With r2SCAN ΔSCF on r2SCAN+rVV10 geometries, we obtain for an F atom (in F4W; bonded to W; F-W 1.93 Å; one of 2 alike) of the adsorbed product of the step WF5* → WF4* + F* (earlier: WF6 dissociates at its bond to F) on Ge(100)-p(2×2) (clean, buckled dimers) (adsorbed at a surface density of 0.78 × 10¹⁴ per cm²) (remark: not checked against measurements; the product may have lower forms) a ΔBE_initial(F 1s) vs. F bonded to W in WF₆(g) of -2.20 eV. Calculations on substitutional Cu on an Si site at the coincidence interface between tetragonal MoSi₂(110) and Si-terminated cubic 3C-SiC(111) (area per solute 0.71 nm², supercell with 4:9 surface cells, rotation angle 0.1°, in-plane strains in SiC of -2% and -2.3%) with RPBE (remark: the same calculation in r2SCAN missed its lab check; an idealized interface, with no sites tried inside the SiC; includes a transfer of charge that parted faces wouldn't have) yield a Rice-Wang change in work of separation per solute atom, solute on the SiC fracture surface (negative if embrittling) of -0.08 eV. With HSE06 on r2SCAN geometries, we obtain for O_S at the Zn core of the 30° Shockley partial dislocation in ZnS (zinc sulfide) (F4̄3m) (Burgers vector 1/6⟨112⟩, line along ⟨110⟩, glide plane (111), core structure: glide set, unreconstructed, one defect per 15.2 Å of line) (remark: not checked against measurements) a most stable charge state at the dislocation core with the Fermi level at mid-gap of 0.00 e, a most stable charge state in the bulk with the Fermi level at mid-gap of 0.00 e and a charge transition level ε(0/-2) at the dislocation core, relative to the bulk VBM of 2.34 eV. Calculations on atomic P adsorbed on Al/Cu-terminated θ-CuAl2(101) with r2SCAN+rVV10//rev-vdW-DF2 (remark: the same calculation in rev-vdW-DF2 missed its lab check) yield an E_f (vs. PH₃(g), H₂(g)) of -0.78 eV. With CCSD(T)//ωB97X-D3(BJ), we obtain for gaseous SnCl3(OSiH3) (name: trichloro(siloxo)tin) (remark: not checked against measurements) a vertical ionization potential of 11.56 eV, a vertical first electron affinity of 1.04 eV, an electron affinity E(optimized neutral) − E(optimized anion) of 2.31 eV and a first VDE of the corresponding monoanion of 3.71 eV. With r2SCAN, we obtain for Ge_In at the P core of the 30° Shockley partial dislocation in InP (indium phosphide) (F4̄3m) (Burgers vector 1/6⟨112⟩, line along ⟨110⟩, glide plane (111), core structure: glide set, with its core atoms paired along the line, one defect per 16.7 Å of line) (remark: this method missed its lab check in Si; includes the potential of a charged line, which depends on the cell) a defect–dislocation binding energy at EF = EV + 0.49 eV, positive for attraction of 0.17 eV and a defect–dislocation binding energy at EF = EV + 0.99 eV, positive for attraction of 0.57 eV. Calculations on an O atom (bonded to 2 In and 2 Zn; 3.90 Å from the defect) at interstitial H (charge -1; as H on metal; nearest metals In at 1.8 Å, Zn at 2.0 Å, Ga at 2.7 Å, In at 2.8 Å and Zn at 2.9 Å) in non-crystalline In–Ga–Zn oxide with [In]:[Ga]:[Zn] = 3:1:2 with r2SCAN (remark: such values missed their lab check; a learned potential made the glass; usually not the lowest form at this charge; includes a lasting rearrangement of the glass) yield a ¹⁷O quadrupole coupling constant (C_Q) of -3.82 MHz and an EFG asymmetry parameter η of 0.67. With RPBE on rescaled rev-vdW-DF2 geometries, we obtain for Al in place of one W atom 4.6 Å below the W(100) surface (remark: the same calculation in rev-vdW-DF2 missed its lab check on pure metals) a substitutional formation energy E_form (Al supplied by solid aluminum, W removed to solid tungsten) of 0.46 eV. Calculations on the deposition of HfSi(s) from HfBr₄(g) and 3 SiH₃N(CH₃)₂(g), releasing 3 HN(CH₃)₂(g), 2 SiBr₂(g) and 3 H₂(g) with r2SCAN+rVV10//rev-vdW-DF2 (remark: this method missed its lab check, putting depositions too far uphill) yield a reaction energy (electronic) of 4.81 eV, a reaction free energy at 200 °C with each gas at 1 bar of 2.42 eV, a reaction free energy at 300 °C with each gas at 1 bar of 1.92 eV and a reaction free energy at 400 °C with each gas at 1 bar of 1.43 eV. With LDA, we obtain for wurtzite ZnO:Sn with 2.08% cation-site substitution and 2.08% of cation sites vacant for charge compensation (zero stress, one Zn₄₆SnO₄₈ special quasirandom structure (SQS)) (remark: the same calculation in HSE06 missed its lab check) a calculated E_gap (counting any defect levels) of 0.5 eV. Calculations on a zinc dopant on a tin site neighboring a niobium dopant on a tin site (Zn_Sn–Nb_Sn) in tetragonal rutile tin dioxide (charge +1, spin 1, about C1 symmetry, nucleus: Sn with 6 O at 2.02 to 2.20 Å, 4.93 Å from the atom with the most spin) with DD-PBE0 on HSE06 geometries (remark: the isotropic part lacks core polarization) yield an isotropic ¹¹⁹Sn hyperfine coupling constant A_iso of 67.8 MHz and an anisotropic ¹¹⁹Sn hyperfine coupling constant b (A∥ = a + 2b) of 3.01 MHz. Calculations on an O atom (neighbours Ga at 1.82 Å (which has 4 O), Ga at 1.84 Å (4 O); 3.78 Å from the defect) at an O vacancy (charge 0; the missing O was bonded to 2 In and 1 Ga; nearest metals In at 1.6 Å, Ga at 1.8 Å, In at 2.7 Å, Ga at 3.0 Å and Ga at 3.3 Å) in amorphous In-Ga oxide (In:Ga = 1:2) with HSE06 on r2SCAN geometries (remark: such values missed their lab check; a learned potential made the glass) yield a ¹⁷O quadrupole coupling constant (C_Q) of 4.33 MHz and an EFG asymmetry parameter η of 0.87. With RPBE//rev-vdW-DF2, we obtain for the reaction Al(C2H5)3* → Al(C2H5)2* + C2H5* on Al-terminated RuAl(100) precovered with 2.5 Me-amd per nm² (1.61 nm² cell, Me-amd: N,N'-dimethylacetamidinate) (remark: the layer rearranges into a higher form than its reference, and a lower one may exist) a transition-state level on the energy profile, with the gas-phase reactant as zero of 2.84 eV. Calculations on a normal near-interface Si-O bond in the o-Hf₀.₅Zr₀.₅O₂(100) on a-SiO₂ system (0.6 Å into the amorphous SiO2 from interface 1, total charge 0, reaction: Si-O + HCl → Si-Cl + H-O) with HSE06 + transition-state theory with a kT/h prefactor (remark: one path at one site in one model; not checked against measurements) yield a base-10 logarithm of the zero-point-corrected forward rate in s⁻¹ at 125 °C of -26.7, a base-10 logarithm of the zero-point-corrected forward rate in s⁻¹ at 400 °C of -10.3, a decadic logarithm of the ZPVE-corrected rate constant of the reverse reaction in s⁻¹ at 125 °C of -13.0 and a decadic logarithm of the ZPVE-corrected rate constant of the reverse reaction in s⁻¹ at 400 °C of -2.2. With r2SCAN+rVV10, we obtain for the band of the skeletal bend at C bonded to O and Ru (mixed with the skeletal bend at Ru bonded to C and 9 Ru; 2 modes per cell) at the reacting site after the step W(CO)6 → W(CO)5* + CO* on pristine Ru(0001) (1.0 nm² surface cell) (remark: such values missed their lab check in r2SCAN+rVV10; the product may have lower forms) an ω_harm (intensity-weighted mean) of 433 cm^-1. With rev-vdW-DF2, we obtain for an ordered monolayer of the thiol C12H26S (R-SH → RS* + ½ H2, R = dodecyl) on clean aluminum (111) surface (4.15 × 10¹⁴ molecules/cm², 2 per cell) (remark: this kind of calculation missed its lab check; such changes were mostly too negative; a thicker slab binds a little more weakly) an overlayer-induced change in work function ΔW of -0.83 eV. With r2SCAN, we obtain for the tellurium self-interstitial (Teᵢ) in sphalerite-type cadmium telluride (net magnetization 1 μB (q = +1), 0 μB (q = 0)) a ΔQ (+1/0) of 9.21 amu^½ Å and a largest atom displacement on changing charge state, +1/0 of 0.35 angstrom. Calculations on a silicon dopant on an antimony site (Si_Sb) in stibnite antimony trisulfide (4c Wyckoff site, 5 S neighbors, mean distance 2.70 Å) with DD-RSH-CAM (remark: this method missed its lab check) yield a charge-state transition level (-/+) referenced to the VBM of 1.42 eV and a charge-state transition level (-/+) under the CBM of 0.39 eV. With HSE06 on r2SCAN+rVV10 geometries, we obtain for monolayer GaSe-type InS on a polar α-In₂Se₃-type Ga₂Se₃ monolayer (1×1-on-1×1 cell matching, polar layer strained to fit, polarization pointing away from the InS overlayer (GaSe type) on its sixfold side) (remark: not checked against measurements) a vacuum-aligned VBM (upper-side vacuum as zero, at 0.25 of the Γ-to-K path) of -6.714 eV, a layer 1 contribution to the VBM (layers counted from the bottom) of 39 %, a layer 2 contribution to the VBM (layers counted from the bottom) of 61 %, an E_CBM at Γ w.r.t. the vacuum above the top surface of -5.045 eV, a layer-projected weight of the conduction band minimum (CBM) on layer 1 from the bottom of 94 % and a layer-projected weight of the conduction band minimum (CBM) on layer 2 from the bottom of 6 %. With rev-vdW-DF2, we obtain for the reaction SiH3CH3* → CH3* + SiH3* on Si-terminated NbSi2(10-12) precovered with 3.9 N(CH3)2 per nm² (1.53 nm² cell) (remark: this method missed its lab check on clean surfaces' barriers; an adsorbed state may be short-lived; the surface itself rearranges; the layer rearranges into a higher form than its reference, and a lower one may exist) a forward activation barrier from the adsorbed reactant of 2.04 eV. With PBEsol, we obtain for grain boundary diffusion of Ca along the Σ5 (210)[001] symmetric tilt grain boundary in fcc Rh (remark: the same calculation in r2SCAN missed its lab check; may depend on the cell's width) an activation energy difference relative to bulk diffusion, along the easiest direction of -0.49 eV and a lowest grain-boundary diffusion activation energy relative to bulk, including the segregation energy of -2.42 eV. With r2SCAN, we obtain for an O atom (bonded to 1 Ga and 3 Zn; 2.59 Å from the defect) at interstitial H (charge -1; as H on metal; nearest metals In at 1.8 Å, Zn at 1.9 Å, Zn at 2.5 Å, Zn at 3.0 Å and Zn at 3.0 Å) in amorphous In-Ga-Zn oxide (In:Ga:Zn = 1:3:6) (remark: such values missed their lab check; a learned potential made the glass; usually not the lowest form at this charge) a ¹⁷O quadrupole coupling constant (C_Q) of 2.42 MHz and an EFG asymmetry parameter η of 0.57. Calculations on an N atom (bonded to 2 Si at 1.63 Å with an angle of 121°; 3.8 Å from the defect's centre; 3.4 Å into the amorphous Si3N4 from the interface) at a Si dangling bond (backed by three N) with B in place of the Si (charge -2; 6.6 Å into the amorphous Si3N4 from the interface) in a stack of SiO₂ film on Si₃N₄ with HSE06 ΔSCF (remark: atoms' shifts narrowly missed their lab check; one small model of the interface; its carriers may lie in a trap of the stack's own) yield a ΔEB(N 1s) referenced to the average line position inside the a-Si₃N₄ layer without the defect of -3.25 eV. Calculations on a vacant oxygen site neighboring a tungsten dopant on a hafnium site (Va_O–W_Hf) in HfZrO₄ (HZO) (Pc) (polar orthorhombic phase, Hf and Zr in alternate (001) planes, charge -1, spin 1/2, on the O site with 1 Hf and 2 Zr at a mean 2.11 Å, about C1 symmetry, nucleus: O with 1 Hf at 2.06 Å, 1 W at 2.06 Å and 1 Zr at 2.26 Å, 2.06 Å from the atom with the most spin) with HSE06 (remark: this charge is never the stable one; the ground state is unsure; the sign means little, as η is near 1) yield a quadrupolar coupling constant χ of oxygen-17 of -3.09 MHz and an EFG asymmetry parameter η of 0.91.